DFT results

Crystal, Space group, Case, Theory, Remark, Result, experiment
Cs1 O2 Rb1, Imm2, -, r²SCAN, -, mean electron effective mass 0.62 electron masses, -
Co3 Ge4 Pd1, C2/m, -, MACE-MPA-0 (machine-learned potential), -, bulk modulus 151 GPa, -
4H-Ge, P63/mmc, "(0001) surface, 6.6 Å film, hydrogen-capped", PBEsol, -, electron affinity 3.9 eV, -
Al1 N2 Sc1, P-4m2, "neutral V_Sc, supercell size: 32 atoms", r²SCAN, -, net spin moment of the cell 3 μB; largest spin moment on one atom 0.467 μB, -
Mo1 Se3 Te1 W1, P3m1, "neutral V_Se (site 1 of 3), supercell size: 24 atoms, reference: pure elements", LDA, doubtful: it includes the strain energy of another functional's geometry, formation energy 3.9 eV, -
indium(II) telluride, P63/mmc, "two-dimensional structure, 3L", HSE06@PBE, -, ionization potential 5.1 eV, -
Ge1 Mo1 Si3 W1, P4mm, "neutral V_Ge, supercell size: 24 atoms, reference: pure elements", PET-OMat-S (machine-learned potential), -, formation energy 1.7 eV, -
Ti2NbVO8, P1, "Zr substituting for Ti (site 2 of 2), 1 in 6", LDA, -, substitution energy -0.8 eV, -
Cd2 Mg1 O6 Zn3, P3m1, "neutral V_Cd (site 2 of 2), supercell size: 36 atoms, reference: pure elements", PBE+D3(BJ), doubtful: it includes the strain energy of another functional's geometry, formation energy 4.1 eV, -
Cs2 K1 Rb1 S6, Cm, -, r²SCAN, -, volume 32 Å³ per atom, -
S1 Sb4 Se5, -, two-dimensional structure, PBE, -, mean distance to the nearest neighbour 2.651 Å; height between the outermost atoms 5.753 Å; lattice constant a 8.021 Å; lattice constant b 10.61 Å; mean distance from S to its nearest neighbour 2.446 Å; mean distance from Se to its nearest neighbour 2.713 Å, -
In2PAs, R3m, "(11-20) surface, 6.4 Å film", PBE, -, electron affinity 4.4 eV, -
hexagonal Na3Sb, P63/mmc, -, r²SCAN, -, calculated band gap 1.0 eV, "band gap 1.1 eV (hexagonal, n-type photocathode)"
Ga3AlN4, Cm, -, GFN1-xTB (tight binding), -, volume 13 Å³ per atom, -
W2S3Se, P3m1, "neutral W vacancy (next to 3 S and 3 Se), 24-atom cell, from the pure elements", PBE+D3(BJ), -, formation energy 5.4 eV, -
wurtzite aluminium arsenide, P63mc, "(10-10) face, 14.0 Å thick", PBE, -, surface energy 0.6 J/m², -
C1 Hf1 N3 Ti3, R3m, "neutral N_C, supercell size: 32 atoms", PBE, -, density of states within about 0.4 eV of the Fermi level 0.376 states/eV per atom, -
NaPt3B, P6/mmm, "neutral Na vacancy (14-fold site), 30-atom cell, from the pure elements", PBE, doubtful: it includes the strain energy of another functional's geometry, formation energy 1.4 eV, -
gamma-copper monoiodide, F-43m, "(110) face, 14.7 Å thick", PET-OMAD-S (machine-learned potential), -, surface energy 0.2 J/m², -
face-centered cubic elemental ruthenium, -, "(111) face, 15.2 Å thick", EAM (force field), -, surface energy 2.7 J/m², -
magnesium monoxide, Fm-3m, "neutral V_Mg, supercell size: 32 atoms", SCAN, -, net spin moment of the cell 2 μB; largest spin moment on one atom 0.179 μB, -
AlSb, F-43m, "(110) surface, 6.6 Å film", revPBE+D3, doubtful: it includes the strain energy of another functional's geometry, surface energy 0.8 J/m², -
Ge1 S1 Sn1 Te1, Cm, "(010) face, 8.4 Å thick", PBE, -, ionization potential 4.7 eV, -
selenium monosulfide, P4/mmm, "(001) face, 13.7 Å thick", PW91, doubtful: it includes the strain energy of another functional's geometry, surface energy 0.1 J/m², -
rubidium hexafluoroarsenate(V), R-3, "neutral V_F, supercell size: 24 atoms, reference: pure elements", r²SCAN+D4, -, formation energy 4.3 eV, -
beta-cristobalite silicon(IV) oxide, I-42d, "Ag_Si, on 1 of 8 sublattice sites", PBEsol, -, net spin moment of the cell 3 μB; largest spin moment on one atom 0.746 μB, -
FeB-type titanium monosilicide, -, "(100) face, 9.7 Å thick", r²SCAN, -, work function 2.9 eV, -
titanium monosulphide, P-6m2, "(11-20) face, 8.2 Å thick", PBE, -, surface energy 1.6 J/m², -
As3 Ga2 In1, Cm, "Te_As (next to 4 Ga), +0.8% (10-10) biaxial strain ({211} of the parent cubic lattice), 1 out of 12 replaced", PBEsol, -, lattice constant a 7.219 Å; lattice constant b 4.137 Å; lattice constant c 10.17 Å; mean distance from the doped site to its 4 nearest neighbours 2.716 Å; change in volume per atom 2.196 %, -
ZnScGaO4, R3m, "neutral Zn vacancy, 28-atom cell", PBE, -, net spin moment of the cell 2 μB; largest spin moment on one atom 0.474 μB, -
Au1 Cu1 Sn2, P312, "(11-20) face, 3.7 Å thick", PET-OMAD-S (machine-learned potential), -, surface energy 0.7 J/m², -
monoclinic zirconium(IV) oxide, P21/c, "(010) face, 10.5 Å thick", MACE-MPA-0 (machine-learned potential), -, surface energy 2.1 J/m², "ZrO2 (monoclinic, P21/c): mean surface energy 1.9 J/m² (surface enthalpy, derived from calorimetric data)"